| compound | symmetry | case | functional | calculated largest spacing between adjacent energy levels near the Fermi level [eV] | calculated E_gap (HOMO-LUMO) [eV] |
|---|---|---|---|---|---|
| CuAgBr₂ | P4̄m2 | Te-on-Br substitution, 1 in every 16 substituted | GFN1-xTB (tight binding) | 2.011 | 0.000 |